Calculated properties

DFT-PBEsol predicts that the (010) surface of BaAg2SnS4 (I222) (3.6 Å film) has an electron affinity of 3.8 eV.

DFT-HSE06 gives Al1 N4 Sc1 Y2 (P2/m) a calculated widest gap near the Fermi level of 1.320 eV and a calculated gap between filled and empty levels of 1.320 eV.

DFT-PBEsol predicts that the point defect v_O (q = 0) (site 5 of 6) in Mg1 O2 Zn1 (Cm) (24-atom simulation cell, with respect to the elemental phases) has a formation energy of 4.4 eV.

DFT-PBEsol predicts that CsKH2F4 (I422) has a mean electron effective mass of 0.52 electron masses.

PET-OMat-S (machine-learned potential) gives Hf substituting for Bi (site 2 of 3) in Bi3SbTe6 (R3m) (1 in 12) (remark: doubtful: it includes the strain energy of another functional's geometry) a substitution energy of -1.4 eV.

DFT-r2SCAN predicts that K1 Na2 S4 Sb1 (I-42m) has a volume of 25 Å³ per atom.

r2SCAN+D3(BJ) gives a two-dimensional crystal of Hf3 S6 Se2 Sn1 (C2/m) (1-layer-thick film) an electron affinity of 6.2 eV.

DFT-PBEsol gives the (0 1 0) zirconia surface (Pnma) (6.8 Å thick film) a surface energy of 1.5 J/m². Measurements on ZrO2 (monoclinic, P21/c) find a mean surface energy of 1.9 J/m² (surface enthalpy, derived from calorimetric data).

PET-OMat-S (machine-learned potential) gives Co1 Cu1 (C2/m) a lowest optical phonon at the zone centre (negative if imaginary) of 111.8 cm⁻¹.

DFT-PBE predicts that the (11-20) Hf1 Mo1 N2 surface (P-6m2) (8.8 Å thick film) has a density of states within about 0.2 eV of the Fermi level of 0.433 states/eV per atom.

DFT-PBEsol predicts that the point defect Ta_Nb in A15 Nb3Pt (Pm-3n) (sublattice concentration 1/24) has a substitution energy of 0.0 eV.

DFT-PBEsol predicts that C1 Hf3 La2 N4 (R-3m) has a lattice constant a of 3.304 Å and a lattice constant c of 43.10 Å.

DFT-PBEsol gives the point defect v_Ti (q = 0) (next to 4 C and 2 N) in C1 N2 Ti3 (I4/mmm) (30-atom simulation cell, with respect to the elemental phases) a formation energy of 6.4 eV.

DFT-PBE predicts that the (11-20) Al1 Ga1 P2 surface (P3m1) (7.8 Å thick film) has an ionization potential of 5.7 eV.

DFT-r2SCAN predicts that orthorhombic strontium zirconate (Pnma) has a formation energy of -3.6 eV per atom. When it is measured, the formation enthalpy is -422.6 kcal/mol, or -3.665 eV/atom (298 K).

DFT-r2SCAN gives a neutral Se vacancy in PdSe2 (Pbca) (24-atom cell) a density of states within about 0.4 eV of the Fermi level of 0.570 states/eV per atom.